Simulation summary

C₅Ti₈ [R-3m] by r²SCAN => formation energy per atom -0.85 eV/atom
Sc3Ga4 [Immm] by GGA-PBEsol => formation energy per atom -0.62 eV/atom
AgGaTe₂ [I-42d] by r²SCAN => formation energy per atom -0.34 eV/atom; vs lab value: formation enthalpy = -140.2 kJ/mol
Ca2CuAl4Ge2 [I4/mmm] by r²SCAN => formation energy per atom -0.43 eV/atom
C₃Nb₂Zr₂ [C2/m] by r²SCAN => formation energy per atom -0.84 eV/atom
beta-quartz GeO2 [P6222] by r²SCAN => formation energy per atom -1.68 eV/atom; vs lab value: GeO2 (phase not stated): formation enthalpy = -580 kJ/mol, or -2.004 eV/atom (298 K)
Ca₂O₃Sr [Immm] by r²SCAN => formation energy per atom -3.11 eV/atom
FeGe [P4/mmm] by r²SCAN => formation energy per atom 0.27 eV/atom
Te₈Ti₅ [C2/m] by r²SCAN => formation energy per atom -0.86 eV/atom
FeN [F-43m] by r²SCAN => formation energy per atom -0.15 eV/atom
CuSi₂Zr [P4/nmm] by r²SCAN => formation energy per atom -0.54 eV/atom
C₅HfZr₅ [C2/m] by r²SCAN => formation energy per atom -0.94 eV/atom
Sc4C2S [R-3m] by r²SCAN => formation energy per atom -1.14 eV/atom
MgO₄Sc₂ [Pnma] by r²SCAN => formation energy per atom -3.48 eV/atom
C40 NbSi₂ [P6₂22] by r²SCAN => formation energy per atom -0.54 eV/atom; vs lab value: formation enthalpy = -138 kJ/mol (298 K)
CN₃Y₈ [R-3m] by r²SCAN => formation energy per atom -1.03 eV/atom